MgO (magnesium oxide) in Fm-3m, no. 225, substitutional As on the O site (AsO), charge state q = 0, spin S = 1/2 | DFT (PBEsol) | interatomic separation r(As-Mg) for the 6 Mg atoms closest to As 2.31 Å